Calculated properties

Calculations on the (010) Al2PN surface (Cm) (film thickness 5.2 Å) with PBEsol+D3 (remark: doubtful: it includes the strain energy of another functional's geometry) yield a surface formation energy of 1.60 J/m2.